First-principles data

RPBE-D3//r2SCAN+rVV10 gives Si(100)-(2×1) with one Cl on each dimer atom and adsorbed BF3 (molecular adsorption, coverage 0.85 nm⁻²) (remark: not checked against measurements) an adsorption energy (negative if bound) of -0.11 eV.
RPBE-D3//r2SCAN+rVV10 predicts that SiF2 adsorbed on hydroxylated monoclinic HfO2(-111), with 2.3 terminal OH and 2.3 bridging OH per nm² (coverage 0.76 per nm², intact) (remark: not checked against measurements) has an adsorption energy (negative if bound) of -1.54 eV.
CCSD(T)-corrected RPA+rSE//r2SCAN+rVV10 predicts that SiMe3Cl adsorbed on α-cristobalite SiO2(101) with 4.9 Si-CH3 per nm² (molecular adsorption, coverage 0.61 nm⁻²) (remark: not checked against measurements) has an adsorption energy (negative if bound) of -0.29 eV.
r2SCAN+rVV10 predicts that CO over a complete fcc-hollow H adlayer on Ru(0001) (molecular adsorption, coverage 0.99 nm⁻²) (remark: not checked against measurements) has an adsorption energy (negative if bound) of -0.90 eV.